{"formula": "amorphous InGaZnO4 with a low mass density of 5.53 g cm⁻³", "case": "O atom (neighbours Ga at 1.89 Å (which has 4 O), Zn at 1.95 Å (4 O), In at 2.18 Å (5 O), Zn at 2.21 Å (4 O); 2.48 Å from the defect) at an O vacancy holding one H (charge +1; as H on metal; the missing O was bonded to 1 Ga and 2 Zn; nearest metals Zn at 2.1 Å, Ga at 2.2 Å, Zn at 2.5 Å, Zn at 3.3 Å and Ga at 3.8 Å)", "xc": "r²SCAN", "remark": "such values missed their lab check; a learned potential made the glass; includes a lasting rearrangement of the glass", "quadrupole coupling C_Q of ¹⁷O [MHz]": 2.74, "field-gradient asymmetry η": 0.79}